Computed values

r²SCAN+rVV10 shifted to the HSE06 gap predicts that triclinic C<sub>15</sub>H<sub>8</sub>Br<sub>2</sub>O<sub>3</sub> (space group P-1, #2) has a n(0) of 1.93, an optical permittivity ε<sub>opt</sub> of 3.71, a refractive index at 589 nm of 2.06, a static electronic birefringence of 0.691, a birefringence (λ = 589 nm) of 0.909 and a direct optical absorption onset E<sub>onset</sub> at 1 μm⁻¹ of 3.08 eV.
r²SCAN+rVV10 shifted to the HSE06 gap predicts that Cs₂NaAsBr₆ (space group No. 225) has a n(0) of 2.04, an optical permittivity ε<sub>opt</sub> of 4.16, a refractive index at 589 nm of 2.15, a V-number of 11, a direct optical absorption onset E<sub>onset</sub> at 1 μm⁻¹ of 3.44 eV and a calculated absorption onset relative to the band gap of 0.25 eV.